First-principles data

- Si, Au(Si)-C(Si) pair, charge 0, spin 1/2, about Cs symmetry, nucleus: Si with 4 Si at 2.35 to 2.38 Å, 7.63 Å from the atom with the most spin, mean of 2 alike: PBEsol on HSE06 geometries (remark: the isotropic part lacks core polarization) Si-29 contact hyperfine constant -13.2 MHz, ²⁹Si anisotropic hyperfine parameter b (with A∥ = a + 2b) -2.01 MHz
- low-density a-InGaZnO₄ (ρ = 5.24 g/cm³), O atom (bonded to 1 In and 2 Ga; 2.96 Å from the defect) at interstitial H (charge -1; as a hydroxyl; nearest metals Zn at 2.5 Å, Ga at 2.7 Å, In at 2.9 Å, Ga at 3.3 Å and Ga at 3.6 Å): HSE06 on r²SCAN geometries (remark: such values missed their lab check; a learned potential made the glass; metals trap two of the electrons, and in HSE06 such forms are almost never as stable as charge +1; includes a lasting rearrangement of the glass) oxygen-17 quadrupolar coupling C_Q 6.07 MHz
- fluorinated wz-ZnO(10-10), 11.9 F nm⁻², reaction Zn* + 2 F* + 2 CO(g) → Zn vacancy + ZnF2(CO)2(g) at a top Zn atom (originally bonded to 4 F and 1 O), cell area 1.34 nm²: ωB97M-V//r²SCAN+rVV10 (remark: not checked against measurements; the surface is metastable, as it has a lower form) net reaction energy per atom removed 2.32 eV
- breakdown of Al(CH₃)₂Cl already adsorbed on Al/Rh-terminated RhAl(110) into Al(CH₃)Cl* and CH₃*: RPBE//rev-vdW-DF2 activation energy from the adsorbed reactant 0.02 eV, apparent activation barrier, referenced to the gas-phase reactant -0.54 eV
- a-InZnO (In:Zn = 1:5), Zn atom (bonded to 4 O; 4.00 Å from the defect) at an O vacancy (charge 0; the missing O was bonded to 4 Zn; nearest metals Zn at 1.7 Å, Zn at 1.9 Å, Zn at 2.1 Å, Zn at 2.8 Å and Zn at 2.9 Å): HSE06 on r²SCAN geometries (remark: such values missed their lab check; a learned potential made the glass; it may ionize in a larger cell) zinc-67 quadrupolar coupling C_Q 15.6 MHz
- gaseous Pd(triaz)2, triaz: 1,3-diisopropyltriazenido: PBE0-D3(BJ) electric dipole moment 0.16 D, highest occupied molecular orbital eigenvalue, ε_HOMO -5.98 eV, calculated HOMO–LUMO gap 4.93 eV, ZPE correction to the electronic energy 1076.6 kJ/mol, S°_298 674 J/(mol K), calculated harmonic wavenumber of the strongest IR absorption band 1407 cm⁻¹
- [Pb(NH₃)₅]²⁺(aq), roughly square pyramidal, singlet: B3LYP-D4/C-PCM with no outer waters bond length r(N-H) at the H bearing the most positive charge 1.023 Å, zero-point energy correction 483.6 kJ/mol, coordination number of the Pb center 5
- amorphous Si₃N₄, surface groups: 4.3 NH₂/nm² + 4.3 NH/nm², dichlorobis(cyclopentadienyl)hafnium adsorbed on a full inhibitor layer of acetylacetone (enol) (bound by Hacac + NH2* → C5H7O2* + NH3; 3.4 per nm²), in-plane cell area 1.16 nm², pressure of the gas 10 Pa: transition-state theory on r²SCAN+rVV10 (remark: not checked against measurements; one patch of a glass that a learned potential made; the slab has a lower form; with estimated vibrations) log10 θ_mol,eq (fractional, non-reactive) at 250 °C -7.6